DFT results

1. pristine Si(001)(2×1), band of the symmetric Ge-H stretch of GeH2 bonded to Ge (one mode per cell) at the reacting site after the step Ge2H6(g) → Ge2H5* + H* (at neighbouring atoms of two dimers in one row (bare Si and bare Si)), cell covering 2.4 square nanometres: DFT (PBEsol) (remark: the product may have lower forms) average interatomic distance in the bonds that stretch 1.534 Å
2. (101)-oriented alpha-cristobalite SiO2 with 4.9 Q3 Si-OH surface sites per nm², band of the Mo-N stretch of N bonded to C and Mo (mixed with the rock of CH3 bonded to C; C-N stretch of N bonded to C and Mo; one mode per cell) at the reacting site after the step O-H* + Mo(NtBu)2(NMe2)2 → O-Mo(NtBu)2(NMe2)* + HNMe2, cell covering 1.6 square nanometres: DFT (PBEsol) (remark: the product may have lower forms) average interatomic distance in the bonds that stretch 1.783 Å